Computed values

According to r2SCAN+rVV10, the band of the C-C stretch of CH bonded to two C (mixed with the Si-C stretch of C bonded to two C and Si; bend of CH bonded to two C; the 3rd highest in wavenumber of 3 such; one mode per cell) at the reacting site after the step O-H* + SiPh(OMe)3 → O-SiPh(OMe)2* + MeOH on hydroxylated α-Al2O3(0001), with 15.3 bridging OH per nm² (1.4 nm² cell) (remark: not checked against measurements; the product may have lower forms) has an IR intensity per cell with the field normal to the surface of 7.2 km/mol. According to LAK on r2SCAN geometries, an O atom (bonded to 1 In, 1 Ga and 1 Zn; 3.73 Å from the defect) at interstitial H (charge +1; as a hydroxyl; nearest metals Zn at 2.5 Å, Zn at 2.6 Å, Ga at 3.3 Å, Zn at 3.4 Å and In at 3.4 Å) in InGaZnO$_4$ (amorphous, low density, 5.24 g/cm³) (remark: such values missed their lab check; a learned potential made the glass; includes a lasting rearrangement of the glass) has a ¹⁷O quadrupolar coupling constant C_Q of 4.94 MHz. At the HSE06-D3(BJ)//r2SCAN+rVV10 with a CCSD(T) cluster correction level, the etch step (*O)SiF3 + HF(g) + MeOH(g) → *OH + CH3OH(g) + SiF4(g) (HF breaking the last Si-O back bond, with MeOH as the proton's relay; once the site has reacted with 2 HF) on noncrystalline SiO$_2$ surface with 4.1 OH per 100 Å² (Si site with initial Si-F bond lengths of 1.56, 1.57 and 1.57 Å and Si-O of 1.60 Å, cleavage of the 1.60 Å bond, 1.45 nm² surface cell) (remark: r2SCAN+rVV10 missed its lab check on barriers; a better way to the gas may need less; a higher saddle may lie on the way; a lower path may exist; one patch of a glass that a learned potential made; one site of one small amorphous model; the saddle covers only a later part of the step; the surface is metastable, as it has a lower form) shows an effective activation energy E$_a$,eff (largest rise from any state to any subsequent state, desorption included) of 1.31 eV. At the harmonic transition-state theory on r2SCAN+rVV10//rev-vdW-DF2 level, the surface reaction CH$_3$CHCH$_2$N(CH$_3$)CH$_3$* → CH$_3$N(CH$_3$)CH$_2$CHCH$_2$* + H* over θ-CuAl$_2$(101) (Al/Cu termination) (remark: the same calculation in rev-vdW-DF2 missed its lab check on barriers) shows a lg(k$_{fwd}$/s⁻¹) at 200 °C of -1.7, a lg(k$_{fwd}$/s⁻¹) at 300 °C of 0.8, a lg(k$_{fwd}$/s⁻¹) at 400 °C of 2.7 and a log10 of the reverse rate constant in s⁻¹ at 300 °C, per site at unit coverages of -0.7. At the LAK on r2SCAN geometries level, an O atom (bonded to 3 Ga; 3.48 Å from the defect) at interstitial H (charge -1; as a hydroxyl; nearest metals Ga at 2.5 Å, Ga at 2.5 Å, Ga at 2.8 Å, Ga at 2.9 Å and Ga at 3.1 Å) in amorphous Ga$_2$O$_3$ (remark: such values missed their lab check; a learned potential made the glass; metals trap two of the electrons) shows a ¹⁷O quadrupolar coupling constant C_Q of 4.43 MHz. According to r²SCAN, P21/c Hf$_{0.5}$Zr$_{0.5}$O$_2$ with 6.25% of the cations replaced by Y and 6.25% by Ta (in-plane cell vectors of the polar phase's (001) plane scaled by +2% biaxial strain, own orientation of lowest energy, one special quasi-random Hf$_{14}$Zr$_{14}$Y$_2$Ta$_2$O$_{64}$ cell) (remark: not checked against measurements) has an energy referenced to the polar Pca21 film of -80.2 meV per formula unit. At the LAK ΔSCF on r2SCAN geometries level, a Ga atom (with a share of the trapped electrons; neighbours O at 1.94, 1.98 and 2.00 Å; nearest metal Zn at 2.49 Å; 4.29 Å from the defect) at interstitial H (charge -1; as a hydroxyl; nearest metals Zn at 2.4 Å, Zn at 2.5 Å, Zn at 2.6 Å, Zn at 2.7 Å and In at 2.8 Å) in a-In–Ga–Zn–O with cation ratio In:Ga:Zn = 1:1:2 (remark: not checked against measurements; a learned potential made the glass; it may ionize in a larger cell; metals trap two of the electrons, and in HSE06 such forms are almost never as stable as charge +1; without the cell's charged background, about 0.2 eV higher per unit of positive charge) shows a ΔE$_B$(Ga 2p) with respect to the pristine-film Ga average of -0.70 eV. According to DD-PBE0 on HSE06 geometries, the magnesium–nitrogen complex (Mg$_{Zr}$–N$_{O}$) in monoclinic zirconium oxide (charge +2, spin 1/2, on the O site with 3 Zr at a mean 2.09 Å, about C1 symmetry, nucleus: O with 1 N at 1.36 Å and 2 Zr at 2.17 to 2.28 Å, 1.36 Å from the atom with the most spin) has an isotropic ¹⁷O hyperfine constant A$_{iso}$ of -9.91 MHz, a ¹⁷O dipolar hyperfine coupling T (A∥ = a$_{iso}$ + 2T) of -22.8 MHz, a ¹⁷O NQCC of -11.7 MHz and a ∫(ρ↑ − ρ↓) dV over the atom's Voronoi cell of 0.127 electrons. According to LDA, HfO$_2$ (polar orthorhombic Pca2₁) doped with Sc on 6.25% of the cation sublattice and charge-balanced by vacancies on 1.56% of O sites ((111) film with ε$_{xx}$ = ε$_{yy}$ = -2% in the film plane, one Hf$_{30}$Sc$_2$O$_{63}$ SQS supercell, homogeneous reversal via space group Pbcm, O atoms traversing the cation planes) (remark: not checked against measurements) has an activation barrier for ferroelectric switching of 142.3 meV per formula unit, a ΔE between final and initial polarization states, E$_{final}$ − E$_{initial}$, with dopants kept on their original sites of 7.9 meV per formula unit and a P$_s$ = ΔP/2 along the c axis of 66.1 μC/cm². At the HSE06-D3(BJ)//r2SCAN+rVV10 level, the reaction CoCl2* + PMe3(g) → CoCl2(PMe3)* at a top Co atom (originally bonded to 5 O) on bare CoO(100) (1.42 nm² cell) (remark: not checked against measurements; includes a rearrangement of the surface) shows a reaction energy of ligand uptake of -1.12 eV. According to r²SCAN, B-on-Si substitution at the tetragonal-MoSi$_2$(110)/Ru(0001) coincidence interface (in place of the most compressed Si, solute density 1 per 1.24 nm², commensurate at 7:19 surface cells, rotated through 4.2°, Ru lattice strained by 1.6% and 1.3%) (remark: not checked against measurements; an idealized interface, with no sites tried inside the Ru) has a solute segregation energy, referenced to a substitutional site in bulk MoSi$_2$ (negative values favour segregation) of 0.07 eV. At the r2SCAN+rVV10 level, atomic N adsorbed on bare zinc-blende ZnS(110) (surface coverage 0.82 /nm²) (remark: a bond of the surface opens) shows a substrate deformation energy E$_{def}$,sub of 2.22 eV, an interaction energy of the deformed adsorbate and surface of -4.37 eV, a dispersion component of the adsorption energy from the nonlocal correlation functional of -0.08 eV, an adsorption ΔZPE of 0.09 eV and a maximum adsorbate vibrational wavenumber (harmonic approximation) of 883 1/cm. According to PBE0-D3(BJ)/SMD//B3LYP-D4, the aqueous cleavage of the Ge-O bond of GeH(SiH3)2-OH (a cluster model of SiGe) by H2O2 (keeping its O-O bond) (3 further explicit waters, etchant at 1 mol/L, direct path with no adduct) (remark: this method missed its lab check) has an activation free energy at 25 °C (largest rise from the reactants or any earlier minimum) of 81.5 kJ mol⁻¹ and a log10(k$_{Eyring}$/s⁻¹) per bond at 25 °C with 1 mol/L etchant of -1.5. At the harmonic transition-state theory on r2SCAN+rVV10//rev-vdW-DF2 level, the reaction MoO(acac)2(OH)* → MoO2(acac)2* + H* on Mo(111) (acac: acetylacetonate) (remark: the same calculation in rev-vdW-DF2 missed its lab check on barriers; close to its periodic image, so may depend on the cell's size; the barrier may be far too high, as the path may not begin at the reactant's lowest pose) shows a lg(k$_{fwd}$/s⁻¹) at 200 °C of -6.4, a lg(k$_{fwd}$/s⁻¹) at 300 °C of -3.0 and a lg(k$_{fwd}$/s⁻¹) at 400 °C of -0.5. According to r²SCAN, ordered Mn-for-Ru substitution (1 per 16 Ru sites) in ruthenium metal (Ru) in P6$_3$/mmc, #194 (Ru$_{15}$Mn (P$\bar{6}$m2), uncharged cell, stretched in the [0001] direction with all other strains free to relax) has a σ$_{true}$ at 11.2% tensile strain of 35.0 GPa, a σ$_{true}$ at 12.5% tensile strain of 34.6 GPa, a σ$_{true}$ at 15% tensile strain of 34.3 GPa and a σ$_{true}$ at 17.5% tensile strain of 32.6 GPa. According to r2SCAN+rVV10, a single W adatom on Ta(110) with 0.25 ML Mg substituted into the top layer (remark: this method missed its lab check on metal adatoms; the added element's arrangement is assumed; one such structure, met by chance) has an atomic adsorption energy with respect to the isolated atom, once incorporated into or reconstructing the surface of -8.675 eV. At the LDA level, tetragonal (P42/nmc) Hf$_{0.5}$Zr$_{0.5}$O$_2$ doped with Si on 3.12% of the cation sites, plus uncompensated vacancies on 3.12% of the O sites (fully relaxed, single Zr$_{16}$Hf$_{15}$SiO$_{62}$ SQS) (remark: the same calculation in r2SCAN+rVV10 missed its lab check) shows an energy relative to the polar o-phase (Pca2_1) of 11.3 meV per formula unit. At the PBEsol at r2SCAN's lattice level, the carbon–vacancy complex (C$_{N}$–V$_{N}$) in w-aluminium nitride (Cs geometry, charge q = +3) shows an average C–Al bond length over 2 bonds to the defect C of 1.911 Å. According to r2SCAN+rVV10, an O atom (in C5HF6O2; bonded to C, and to Mg of the surface; accepting an H bond from O; one of 2 alike) of reacted hexafluoroacetylacetone (enol) (split into C5HF6O2 (on Mg) and H (on O)) on bare MgO(100) (coverage 0.71 per nm²) (remark: other products may be lower) has an O-C bond distance of 1.24 Å, an adsorbate–surface O–Mg bond length of 2.24 Å, a hydrogen-bond distance to the H of the donor O–H group of 1.97 Å and a height above the topmost non-hydrogen atom of the adsorbate-free surface of 2.2 Å. At the LDA level, monoclinic (P21/c) ZrO2 with Mg on 6.25% of the cation sites and Nb on 12.5% of the cation sites (stress-free, one quasi-random Zr26Nb4Mg2O64 cell) shows a mean static dielectric constant at fixed strain of 20.6, a lowest eigenvalue of the clamped static dielectric tensor of 16.9, a second-largest principal static permittivity at constant strain of 21.5 and a highest principal static k value at fixed strain of 23.6. At the ωB97M-V/C-PCM//B3LYP-D4 level, the cleavage of the Ga–As bond by aqueous OH⁻ in the GaCl$_2$(H$_2$O)-AsH$_2$ cluster model of GaAs (3 additional explicit water molecules, 1 M etchant, hydrolysis) (remark: this method missed its lab check; includes the metal's uptake of water; the metal may hold too few waters) shows a ΔG(TS1) vs. separated reactants (Ga-O forms, Ga-As breaks, 25 °C) of 17.5 kJ mol⁻¹ and an intermediate Gibbs energy measured from the separated reactants, with the bond broken and no new group other than water on the metal, 25 °C of 5.0 kJ mol⁻¹. At the ωB97M-V/C-PCM//B3LYP-D4 level, the oxidation of the Si–Ge bond in Si(GeH$_3$)$_2$(OH)-GeH$_3$ (a cluster model of SiGe) by aqueous H$_2$O$_2$ in the presence of NH$_3$ (+3 explicit H2O, [preassociated etchant] = 1 M, stepwise oxidation) (remark: this method missed its lab check) shows a Gibbs energy change ΔG for forming the prereaction complex from the separated reactants at 25 °C of 17.1 kJ mol⁻¹, a Gibbs free energy of the first transition state (Si-O bond formation) relative to the separated reactants at 25 °C of 73.2 kJ mol⁻¹, a G(adduct intermediate) − G(separated reactants) at 25 °C of 30.3 kJ mol⁻¹, a TS2 free energy at 25 °C referenced to infinitely separated reactants (Ge-O bond making, Si-Ge and O-O bond breaking, H transfer) of 58.1 kJ mol⁻¹ and a relative free energy of the product complex (PC) at 25 °C, with the sum of the isolated reactants set to zero of -415.9 kJ mol⁻¹. At the PBEsol level, the band of the rock of CH3 bonded to Si (the 3rd highest in wavenumber of 3 such; one mode per cell) at the reacting site after the step Si-H* + SiMe3(NMe2) → Si-SiMe3* + HNMe2 on Si0.5Ge0.5(100)-(2×1), with one H on each dimer atom (1.2 nm² cell) (remark: one random arrangement of the alloy; the product may have lower forms) shows a harmonic vibrational frequency of 646 1/cm. At the r²SCAN level, an O atom (bonded to 3 In and 1 Ga at 1.87 to 2.31 Å) in a-In–Ga–Zn–O with cation ratio In:Ga:Zn = 3:2:1 (sample 5, generated by quenching, no defect introduced) (remark: such values missed their lab check; a learned potential made the glass; the sign means little, as η is near 1) shows a ¹⁷O quadrupolar coupling constant C_Q of -1.92 MHz and an EFG asymmetry parameter η of 0.98. According to PBEsol on HSE06 geometries, the sulfur–sulfur complex (S$_{C}$–S$_{C}$) in cubic diamond (carbon) (charge -1, spin 1/2, about Cs symmetry, nucleus: C with 4 C at 1.54 to 1.56 Å, 3.97 Å from the atom with the most spin) has a ¹³C isotropic hyperfine parameter a$_{iso}$ of 20.8 MHz, a dipolar ¹³C hyperfine coupling constant T (A∥ = a$_{iso}$ + 2T) of 1.66 MHz and a ∫(ρ↑ − ρ↓) dV over the atom's Voronoi cell of 0.014 electrons. At the r2SCAN-D4//ωB97X-D3(BJ) (ωB97X-V for some structures) level, the gas-phase reaction RuH$_2$(PF$_3$)$_4$ + HCl → RuHCl(PF$_3$)$_4$ + H$_2$ (remark: the same calculation in ωB97M-V missed its lab check on activation energies) shows an activation enthalpy ΔH‡ at 298 K for the singlet pathway from isolated reactants of 152.4 kJ mol⁻¹. At the RPBE//rev-vdW-DF2 level, the elementary step AlCl3* + * → AlCl2* + Cl* on Ni(111) (remark: this method puts whole depositions too far uphill) shows a reaction energy for separately adsorbed reactants and products of -0.17 eV. At the r²SCAN level, Si migration by the vacancy mechanism in TiSi in Pnma (self-diffusion, axes b < c < a) shows a ground-state relaxation volume of -3.4 Å^3 and a relaxation volume at the saddle point of 4.5 Å^3. At the RPBE on rescaled r2SCAN geometries level, one B atom captured by the Si monovacancy in trimolybdenum silicide (Mo$_3$Si) in Pm$\bar{3}$n, #223 (B coordinated by 12 Mo, vacancy formation energy included, referenced to α-rhombohedral B and elemental Si) (remark: not checked against measurements) shows a solution energy E$_{sol}$ excluding zero-point energy of 1.84 eV. According to r2SCAN with half a core hole, an O atom (neighbours Zn at 1.92 Å (which has 3 O), Ga at 2.10 Å (5 O), In at 2.10 Å (5 O), In at 2.58 Å (6 O); 3.3 Å from the defect) at an O vacancy (charge 0; the missing O was bonded to 1 In, 1 Ga and 1 Zn; nearest metals Ga at 1.5 Å, In at 1.7 Å, Zn at 2.3 Å, In at 3.2 Å and Zn at 3.4 Å) in a-In–Ga–Zn–O with cation ratio In:Ga:Zn = 4:2:3 (remark: such values missed their lab check; a learned potential made the glass) has an O K-edge XAS onset shift vs. the same atom in the defect-free structure of 0.04 eV and a ΔE$_{centroid}$ (O K-edge XAS, relative to the same atom without the defect) of -0.40 eV. According to r²SCAN, the scandium–hydrogen complex (Sc$_{Ga}$–H$_{i}$) in wurtzite gallium(III) nitride in P6$_3$mc, #186 (charge state +1) has a net Bader charge of one nitrogen atom located 0.6 Å from the centre of the defect of -1.63 e, a mean Bader charge on 3 Ga atoms at 2.2 Å from the defect centre of 1.60 e, a mean Bader charge on 3 N atoms at 3.0 Å from the defect centre of -1.66 e, a net Bader charge of one nitrogen atom located 3.1 Å from the centre of the defect of -1.62 e, a mean Bader charge on 3 N atoms at 3.2 Å from the defect centre of -1.61 e and a mean Bader charge on 2 N atoms at 3.3 Å from the defect centre of -1.61 e. According to HSE06 on r2SCAN geometries, an O atom (bonded to 1 Ga and 2 Zn at 1.80 to 1.93 Å) in a-In–Ga–Zn–O with cation ratio In:Ga:Zn = 1:2:1 (sample 6, generated by quenching, no defect introduced) (remark: such values missed their lab check; a learned potential made the glass) has a ¹⁷O quadrupolar coupling constant C_Q of 5.32 MHz.